| compound | space group | theory | remark | result |
|---|---|---|---|---|
| La8O4SSe7 | P1 | PBEsol | - | hole effective mass (harmonic mean over directions) 0.747 m₀; E_mix (ref. La2OSe2 and La2OS2, both P21/c) -0.050 meV atom⁻¹ |
| C2Ge2Mg2SSe | Fmm2 | BLYP | doubtful | hole effective mass (harmonic mean over directions) 0.871 m₀ |